Within r²SCAN+rVV10, the reaction NH3(g) → NH2* + H* (dissociative adsorption; NH2 goes to the Ga atom and H to the As atom) at two bonded surface atoms (bare Ga and bare As) on clean GaAs(110) surface (lateral cell area of 1.35 nm²) is found to have a TS distance between the N and Ga atoms that become bonded of 1.93 angstrom, a TS distance between the H and As atoms that become bonded of 1.64 angstrom, a d(N–H) at the TS (bond cleaved) of 1.72 angstrom and a lower bound on ν‡ (imaginary mode, absolute value) of 969 1/cm.